{"formula": "Zr5Pb3P", "sg": "P63/mcm", "case": "neutral Zr monovacancy (17-fold site), 36-atom host supercell", "xc": "r²SCAN+SOC", "density of electronic states g(E) within roughly 0.4 eV on either side of the Fermi level [states/eV per atom]": 0.551}
{"formula": "ordered Hf0.25Zr0.5Ti0.25N", "sg": "P4mm", "xc": "HSE06", "density of electronic states g(E) within roughly 0.4 eV on either side of the Fermi level [states/eV per atom]": 0.307}